a collision-limit estimate on ωB97M(2)//PBE0-D3(BJ) gives the gas-phase reaction [Al(SMe)3]2 → 2 Al(SMe)3 (remark: not checked against measurements) an upper-bound log10 k(p→∞) at 200 °C, with k in s⁻¹ of 1.5, an upper-bound log10 k(p→∞) at 300 °C, with k in s⁻¹ of 4.6 and an upper-bound log10 k(p→∞) at 400 °C, with k in s⁻¹ of 6.7.